PBEsol on HSE06 geometries gives substitutional S adjacent to Ni in an interstitial position in diamond cubic silicon in No. 227 (charge +1, spin 1/2, about C1 symmetry, nucleus: Ni with 1 S at 2.22 Å and 5 Si at 2.28 to 2.57 Å, part of the defect and with the most spin) (remark: not checked against measurements) a ⁶¹Ni quadrupole coupling constant of -8.17 MHz.